{"compound": "Pb5Se4Te", "space_group": "R-3m", "system": "+1% biaxial strain in the (0001) plane", "method": "PBEsol", "calculated E_gap [eV]": 0.19}
{"compound": "SrGaN", "space_group": "P4/nmm", "method": "LDA", "calculated E_gap [eV]": 0.00}
{"compound": "TlKI2", "space_group": "R3m", "method": "BEEF-vdW", "calculated E_gap [eV]": 3.00}
{"compound": "InAu3Sc4", "space_group": "R-3m", "system": "(10-10) biaxial strain, ε = -1%", "method": "r2SCAN+SOC", "calculated E_gap [eV]": 0.00}
{"compound": "AlHf2Zr3C2", "space_group": "P3m1", "method": "HSE06", "calculated E_gap [eV]": 0.00}
{"compound": "Al2Cu3ScO6", "space_group": "P-3m1", "method": "GW (G0W0@PBEsol)", "calculated E_gap [eV]": 3.07}
{"compound": "ZrOTe", "space_group": "P4/nmm", "method": "HSE06", "calculated E_gap [eV]": 1.39}
{"compound": "ordered CaI1.25Cl0.75", "space_group": "Cm", "method": "HSE06+D3(BJ)", "calculated E_gap [eV]": 4.83}
{"compound": "CuAuCaSr", "space_group": "Amm2", "method": "HSE12", "calculated E_gap [eV]": 0.00}
{"compound": "ordered Mg0.4Cd0.6Se", "space_group": "Cm", "method": "AM05", "calculated E_gap [eV]": 1.31}
{"compound": "Mg2PbZnSe4", "space_group": "I-42m", "method": "HISS+SOC", "calculated E_gap [eV]": 1.70}
{"compound": "B2AsSb", "space_group": "R3m", "system": "under uniaxial strain of +3% in the [1-100] direction", "method": "HSE06", "calculated E_gap [eV]": 1.10}
{"compound": "AlHfSr2O6", "space_group": "Fm-3m", "method": "SCAN", "calculated E_gap [eV]": 0.00}
{"compound": "PtCo2Ti", "space_group": "Cmmm", "method": "r²SCAN", "remark": "doubtful", "calculated E_gap [eV]": 0.00}
{"compound": "Zn3SSeTe", "space_group": "Cm", "system": "+3.38% shear deformation between [001] and [010]", "method": "LDA", "calculated E_gap [eV]": 1.04}
{"compound": "HfZrCSe", "space_group": "P-6m2", "system": "on the lattice of HfZrCS", "method": "r²SCAN", "calculated E_gap [eV]": 0.00}